First-principles data

Q: What does mBEEF give for the (100) tetragonal Rb2HgGeSe4 surface (I-4) (t_film = 15.5 Å) (remark: doubtful: it includes the strain energy of another functional's geometry)?
A: The surface energy γ is 0.16 J/m^2.

Q: What does PBEsol give for the (010) orthorhombic Mg2ZnO3 surface (Ama2) (t_film = 4.0 Å)?
A: The surface energy γ is 0.90 J/m^2.

Q: What does EAM (force field) give for the (11-20) hexagonal TiAuAl surface (P-6m2) (t_film = 4.3 Å)?
A: The surface energy γ is 0.93 J/m^2.

Q: What does PBEsol give for the (001) orthorhombic YNiAl3 surface (Pnma) (t_film = 10.6 Å)?
A: The surface energy γ is 1.86 J/m^2.

Task: estimate the r²SCAN result for the (0001) hexagonal Fr2RbSb surface (P6_3/mmc) (t_film = 12.0 Å).
Answer: surface energy γ 0.12 J/m^2

Task: estimate the PET-OMAD-S+D3(BJ) (machine-learned potential) result for the (11-20) rhombohedral KBiSSe surface (R3m) (t_film = 6.2 Å).
Answer: surface energy γ 0.81 J/m^2

Q: What does PBEsol give for the (110) surface of VRu2Zn (Fm-3m) (4.2 Å film)?
A: The surface energy γ is 2.44 J/m^2.

Q: What does HSE06 give for the (100) monoclinic Sr5N2Se2 surface (C2/m) (t_film = 11.5 Å)?
A: The surface energy γ is 0.37 J/m^2.

Task: estimate the r²SCAN result for the (11-20) rhombohedral YScPd4Sn2 surface (R-3m) (t_film = 4.6 Å).
Answer: surface energy γ 1.10 J/m^2

Q: What does Stillinger-Weber (force field) give for the (100) surface of Cd2ZnSeTe2 (Cmc21) (19.8 Å film)?
A: The surface energy γ is 0.63 J/m^2.

Q: What does HSE12s give for the (11-20) rhombohedral Hf2InC surface (R3m) (t_film = 6.6 Å) (remark: doubtful: it includes the strain energy of another functional's geometry)?
A: The surface energy γ is 2.31 J/m^2.

Task: estimate the r²SCAN result for the (10-10) rhombohedral YTaN2 surface (R-3m) (t_film = 3.7 Å).
Answer: surface energy γ 2.10 J/m^2